Simulation summary

monoclinic RhGa₃O₆ (P2₁/m), (1 0 0) slab / the study of adsorption in HSE06 (starting from r²SCAN's structures) / HSE06 adsorption energy of H₂O: -1.13 eV / HSE06 adsorption energy of NH₃: -1.74 eV / HSE06 adsorption energy difference (H₂O minus NH₃): 0.61 eV
AuCrO2 (R-3m), (01-12) surface / the study of adsorption in HSE06 (starting from r²SCAN's structures) / HSE06 adsorption energy of H₂O: -0.83 eV / HSE06 adsorption energy of NH₃: -1.12 eV / HSE06 adsorption energy difference (H₂O minus NH₃): 0.29 eV